Simulation summary

- Si4C3Ge (I-42m, #121), external pressure of 2.5 GPa: HSE volumetric strain -1.389 %
- CdK4As2 (R-3m, #166), external pressure of 4 GPa: r²SCAN volumetric strain -15.66 %
- CuAu-ordered GaAlAs2 (P-4m2), at 4 GPa: r²SCAN volumetric strain -4.690 %
- Zn5Au (P-62m, #189), external pressure of 5 GPa: r²SCAN volumetric strain -3.965 %
- PbCs2Cl2At2 (I4/mmm, #139), external pressure of 1.5 GPa: r²SCAN volumetric strain -8.059 %
- ordered Sn0.5Ge0.5Se0.5Te0.5 (R3m, #160), external pressure of 1 GPa: r²SCAN volumetric strain -3.148 %
- GaBP2 (P-4m2, #115), external pressure of 8 GPa: r²SCAN volumetric strain -5.818 %
- ordered In0.2Ga0.8P0.4Sb0.6 (R3m, #160), external pressure of 2 GPa: r²SCAN volumetric strain -3.047 %
- LaAgMo2O8 (I-4), at 20 GPa: r²SCAN volumetric strain -15.42 %
- Cu2Ga2Se3S (C2), at 4 GPa: HSE volumetric strain -5.037 %
- MgHf2Au3 (P4/mmm), at 7.5 GPa: r²SCAN volumetric strain -5.472 %
- CdSiP2 (I-42d), at 2 GPa: r²SCAN volumetric strain -2.234 %
- ordered Sc0.75In0.25N (I4/mmm, #139), external pressure of 3 GPa: r²SCAN volumetric strain -1.411 %
- SnCa3Se4 (P4/mmm, #123), external pressure of 1 GPa: HSE volumetric strain -1.858 %
- In2AgAsS2 (I-4m2, #119), external pressure of 2 GPa: HSE volumetric strain -3.253 %
- 4H-tin disulfide, external pressure of 3 GPa: r2SCAN+D3(BJ) volumetric strain -7.434 %